Task: estimate the HSE06 (partly with r²SCAN force constants) + T-matrix result for Ba_Si in 3C-CSi (F-43m) (+2 charge state with 4 unpaired e⁻) (remark: not checked against measurements; the defect's scattering is probably a little low; a charged defect's resonance can depend on the cell's size; leaves out scattering by the defect's spin or reorientation).
Answer: lowest resonance frequency in phonon scattering from the phase shifts, including broad resonances 3.0 THz

Task: estimate the HSE06 (partly with r²SCAN force constants) + T-matrix result for Co on B's site in zinc-blende BP (F-43m) (charge +1, 1 unpaired electron) (remark: not checked against measurements; leaves out scattering by the defect's spin or reorientation; rough, as its spin state depends on the k-points).
Answer: lowest resonance frequency in phonon scattering from the phase shifts, including broad resonances 3.2 THz